(CH3)2AsH on a Si–Ge dimer of Si(100) at −2% strain was studied in Serenity (CCSD(T)-in-PBE projector embedding), where its binding energy of the intact molecule equals 1.44 eV, its barrier to moving the hydrogen equals 0.804 eV, its binding energy of the split molecule equals 2.78 eV and its energy released on splitting equals 1.33 eV.